Simulation summary

Formula, Symmetry, Method, Electron-phonon coupling constant
D023 hafnium trialuminide, I4/mmm, linear response in r2SCAN, 0.23
Tc2RuSi2, I4/mmm, linear response in r2SCAN, 0.56
Ti4NbN5, I4/m, linear response in r2SCAN, 0.88
Lu2NiPd, P4/mmm, linear response in PBEsol, 0.28
Sc2RuIr, Fm-3m, linear response in r2SCAN, 0.15
Rh3Pb2Se2, R-3m, linear response in PBEsol, 0.46
Sc2Tc3Ru, P63/mmc, linear response in PBEsol, 0.93
LiLuHg2, Fm-3m, linear response in PBEsol, 0.76
OsB, P-6m2, linear response in PBEsol, 0.30
LiY2MgRh8, P-4m2, linear response in PBEsol, 0.92
WAlB, Cmcm, linear response in PBEsol, 0.25
PtPo2, P-3m1, linear response in PBEsol, 0.39
LiScAl6, Fm-3m, linear response in PBEsol, 0.35
ordered BaMg0.5Cd1.5, R-3m, linear response in PBEsol, 1.11
LuYAg2, Fm-3m, linear response in PBEsol, 0.31
Zr4CuP, P4/mcc, linear response in PBEsol, 0.54
Ti2NbB2, P4/mbm, linear response in PBEsol, 0.56
lanthanum monohydride (LaH), Fm-3m, linear response in PBEsol, 0.26
Ti2TaGe, P4/mmm, linear response in PBEsol, 0.47
TiMoTc2, Fm-3m, linear response in PBEsol, 0.22
LiZrOsSn, F-43m, linear response in PBEsol, 0.69
Rh2Be, I4/mmm, linear response in r2SCAN, 0.60
Sc2Zr2MoTc7, R3m, linear response in PBEsol, 1.10
Ba2Pt, R-3m, linear response in PBEsol, 0.13